Simulation summary

When the gas-phase ion-pair formation e⁻ + TaF5(NMe3) → TaF5⁻ + NMe3⁺ + e⁻ is calculated with r²SCAN-D4//ωB97X-D3(BJ) (remark: not checked against measurements), the thermochemical threshold energy at 0 K is 7.81 eV.
When the aqueous cleavage of the Si-C bond of Si(OH)3-CH2OH (a cluster model of a low-k film, as made or after a plasma) by HF2⁻ (1 M etchant, 3 more waters treated explicitly, associative channel) is calculated with ωB97M-V/SMD//B3LYP-D4 (remark: this method missed its lab check), the electronic energy of the reactant complex relative to the separated reactants is -57.0 kJ/mol, the electronic energy of the first transition state relative to the separated reactants (Si-F forms) is -28.8 kJ/mol, the electronic energy of the intermediate relative to the separated reactants (adduct) is -49.4 kJ/mol, the electronic energy of the second transition state relative to the separated reactants (Si-C breaks and H transfer) is 79.6 kJ/mol and the electronic energy of the product complex relative to the separated reactants is -186.9 kJ/mol.
We ran HSE06 on r²SCAN geometries on an O atom (bonded to 4 In; 3.93 Å from the defect) at interstitial H (charge -1; as H on metal; nearest metals In at 1.8 Å, In at 1.9 Å, In at 3.2 Å, In at 3.3 Å and In at 3.4 Å) in amorphous In2O3 (remark: such values missed their lab check; a learned potential made the glass; usually not the lowest form at this charge; includes a lasting rearrangement of the glass) and found that its quadrupole coupling C_Q of ¹⁷O is 2.89 MHz.
When gaseous SnMe3⁻ (singlet, anion of: trimethyltin) is calculated with ωB97X-D3(BJ), the zero-point energy is 2.852 eV.
We ran DD-r²SCAN on P on Al's site in alpha-Al2O3 (space group R-3c) (net spin 0 μB at charge -2 and 1 μB at charge -3) (remark: a lower electronic state was found; one charge is never the lowest (negative U); the carrier changes its orbital on the way; from an extrapolated curve; such barriers missed their lab check, and real ones can be far lower) and found that its classical capture barrier from the configuration-coordinate curves (electron capture at charge -2) is 0.04 eV.
When w-ZnO containing uncompensated V_O at 4.17% of the O sites (relaxed lattice, Zn48O46 simulation cell) is calculated with r2SCAN meta-GGA (remark: not checked against measurements), the static permittivity perpendicular to c (at fixed strain) is 9.36 and the static permittivity along c (at fixed strain) is 10.09.
We ran harmonic transition-state theory on r²SCAN+rVV10//rev-vdW-DF2 on H loss from Si2H6* to give SiH3SiH2* and H* on the Si-terminated (10-11) facet of hexagonal-phase MoSi2 (remark: the same calculation in rev-vdW-DF2 missed its lab check on barriers; a bond is so stretched that an adsorbate may be little more than its pieces; the saddle is mainly another motion than the bond's breaking) and found that its log10 of the backward rate constant in s⁻¹ (300 °C, per site at unit coverages) is -0.3.
When the dissociation step *CH2NC → *CH2 + *CN on the (111) facet of Cu is calculated with rev-vdW-DF2 (remark: this method missed its lab check), the activation barrier from the adsorbed reactant is 1.19 eV.
When the reaction HfCp2Cl2 → C10H9Cl2Hf* + H* (by C-H scission; HfCp2Cl2 = dichlorobis(cyclopentadienyl)hafnium) at a full inhibitor layer of butanethiol (bound by BuSH → C4H9S* + ½ H2; 5.7 per nm²), less one molecule per cell, on bare Ru(0001) (1.57 nm² cell, gas at 10 Pa) is calculated with transition-state theory on optB88-vdW//r²SCAN+rVV10 (remark: not checked against measurements; an unconfirmed saddle; with estimated vibrations), the Arrhenius activation energy of the reaction from the adsorbed state (250 °C) is 1.46 eV, the log10 of the rate constant of the reaction from the adsorbed state in s⁻¹ (250 °C) is -1.9, the log10 of the reverse rate constant in s⁻¹ (250 °C) is 10.1 and the log10 of the reaction probability per collision (250 °C) is -12.8.
When SiMe3(NMe2) adsorbed on bare monoclinic HfO2(001) (0.95 intact molecules per nm²) is calculated with RPBE-D3//r²SCAN+rVV10 (remark: not checked against measurements; the surface is metastable, as it has a lower form; a bond of the surface opens), the adsorption energy (negative if bound) is -1.41 eV.
When a Zr atom (bonded to 4 N, and to 2 Ir of the surface) of intact adsorbed Zr(NMe2)4 on clean Ir(111) (coverage = 0.98/nm2) is calculated with PBEsol ΔSCF on r²SCAN+rVV10 geometries (remark: its lab check passed, but had no case like this; its calibration, in a metal, may not carry over; less sure for a transition metal in a compound), the core-level Zr 3d5/2 binding energy (from the Fermi level, calibrated to one measured line) is 179.82 eV.
When a Cl atom (in Cl2Si; bonded to Si; one of 2 alike) of reacted Si2Cl6 (split into Cl3Si2 (on Ru) and 3 × Cl (on Al and Ru)) on clean RuAl(110) (coverage = 1.00/nm2) is calculated with RPBE ΔSCF on r²SCAN+rVV10 geometries (remark: not checked against measurements; other products may be lower), the core-level Cl 2p3/2 binding-energy shift (relative to Cl bonded to Si in gaseous Si2Cl6, after adding the adsorbate-free surface's work function) is -3.00 eV.